Calculated properties

(001)-oriented polar orthorhombic HfO2 (space group Pca2_1) between short-circuited (110)-oriented tungsten electrodes, film thickness 10 cation planes, BCC W electrodes strained to the film, sharp interfaces, single domain, cubic fluorite reference for P / PBEsol with a finer k-mesh on r2SCAN+rVV10 geometries (remark: the same calculation in r2SCAN+rVV10 missed its lab check; includes any change in the interface's bonding) / electron barrier change ΔΦ_n upon polarization switching (away from the electrode minus toward it): -0.45 eV
(001)-oriented polar orthorhombic Hf0.5Zr0.5O2 (space group Pca2_1) between short-circuited titanium-terminated TiN(111) electrodes, 8 cation planes thick, ordered alloy, rock-salt TiN strained to fit the film, abrupt single-domain model, polarization counted from cubic fluorite, with 1 O added for each outermost cation at its top interface, at the bottom electrode / RPBE on r2SCAN+rVV10 geometries (remark: the same calculation in r2SCAN+rVV10 missed its lab check; a band edge is near the Fermi level in r2SCAN+rVV10, so carriers may spill into the film; electrons in the film probably pin an interface's barrier; includes any change in the interface's bonding) / electron barrier change ΔΦ_n upon polarization switching (away from the electrode minus toward it): 0.44 eV
polar o-phase (Pca21) ZrO2(001) capacitor with NiO2-terminated LaNiO3(001) top and bottom electrodes shorted together, 8 metal-cation planes, cubic perovskite LaNiO3 coherently strained to the film, abrupt and single-domain, polarization relative to the cubic fluorite phase / RPBE on r2SCAN+rVV10 geometries (remark: the same calculation in r2SCAN+rVV10 missed its lab check; the electrode is strained by up to 5.7%; an electrode reconstructed; sensitive to spin; carriers spilled into the film in r2SCAN+rVV10, so barriers and fields reflect a pinned band edge, not the interface; includes any change in the interface's bonding) / electron barrier change ΔΦ_n upon polarization switching (away from the electrode minus toward it): 0.02 eV
a shorted capacitor of polar (Pca21) Hf0.5Zr0.5O2 (001) between Pd(110) electrodes, 8 cation planes thick, ordered alloy, fcc Pd strained to fit the film, abrupt single-domain model, polarization counted from cubic fluorite / PBEsol with a finer k-mesh on r2SCAN+rVV10 geometries (remark: the same calculation in r2SCAN+rVV10 missed its lab check; an electrode reconstructed; includes any change in the interface's bonding) / electron barrier change ΔΦ_n upon polarization switching (away from the electrode minus toward it): -0.49 eV